| compound | case | method | remark | segregation energy E_seg (zero: solute substituting in bulk WSi2, negative: bound) [eV] |
|---|---|---|---|---|
| Cl substituting for Si at the (211) twin boundary in C11b WSi2 | substituting for Si 2.0 Å from the boundary plane, one solute atom per 0.85 nm² | r²SCAN | not checked against measurements | -0.11 |
| Cl substituting for W at the coincidence interface of tetragonal WSi2(110) with Ta-terminated WC-type TaN(0001) | substitutional at the most loosely packed W site, 0.71 nm² per solute, 4:9 supercell matching, rotation 0.2°, in-plane strain in TaN of 3.1% and 2.3% | r²SCAN | not checked against measurements; an idealized interface, with no sites tried inside the TaN | -3.28 |
| B substituting for Si at the coincidence interface of tetragonal WSi2(110) with Ti-terminated TiN(111) | substituting on the most compressed Si site, one solute atom per 0.71 nm², matched at 4:9 surface cells, rotated by 0.2°, TiN strained by 1.2% and 0.4% | r²SCAN | not checked against measurements; an idealized interface, with no sites tried inside the TiN | -0.84 |
| B substituting for Si at the coincidence interface of tetragonal WSi2(110) with Si-terminated 3C-SiC(111) | solute in place of Si, 0.9 Å away from the interface plane, areal density one solute per 0.71 nm², 4:9 cell matching, rotation angle 0.2°, SiC in-plane strains of -1.7% and -2.5% | r²SCAN | not checked against measurements; an idealized interface, with no sites tried inside the SiC | 0.30 |